Compound; Space group; Case; Theory; Remark; Solute-vacancy binding energy (positive if they attract) [eV]
TaN; P-6m2; Os diffusion by exchange with a vacancy, on Ta's site, paired with a vacancy of Ta; optB86b-vdW on r²SCAN geometries; not checked against measurements; 1.68
V2N; P-31m; Sn diffusion by exchange with a vacancy, on V's site, paired with a vacancy of V; PBEsol on r²SCAN geometries; "not checked against measurements; the host rearranges differently round the pair and the lone vacancy"; 1.41
HfC; Fm-3m; Rh diffusion by exchange with a vacancy, on C's site, paired with a vacancy of C; optB86b-vdW on r²SCAN geometries; not checked against measurements; 0.30
AlSc; Pm-3m; Sn diffusion by exchange with a vacancy, on Al's site, paired with a vacancy of Al; optB86b-vdW on r²SCAN geometries; not checked against measurements; 0.17
TiSi; Pnma; Ag diffusion by exchange with a vacancy, on Si's site, paired with a vacancy of Si, axes b < c < a; r2SCAN; not checked against measurements; 0.04
Ti3SiC2; P63/mmc; Na diffusion by exchange with a vacancy, on Si's site, paired with a vacancy of Si; RPBE on r²SCAN geometries; not checked against measurements; -0.05
AlTi2N; P63/mmc; Hf diffusion by exchange with a vacancy, on Al's site, paired with a vacancy of Al; optB86b-vdW on r²SCAN geometries; not checked against measurements; 0.02
Al3Ru2; I4/mmm; Y diffusion by exchange with a vacancy, on Ru's site, paired with a vacancy of Ru; RPBE on r²SCAN geometries; not checked against measurements; 0.98